Simulation summary

r²SCAN gives Y2IrPdAl4 [Amm2] a permittivity at 633 nm (ε1) of -3.2 and a permittivity at 633 nm (ε2) of 19. r²SCAN gives Cs2Al2GeSi [P4mm] a states at the Fermi level per eV per atom of its element (Al 3p) of 0.052, a states at the Fermi level per eV per atom of its element (Ge 4s) of 0.004, a states at the Fermi level per eV per atom of its element (Ge 4p) of 0.36 and a states at the Fermi level per eV per atom of its element (Si 3p) of 0.33.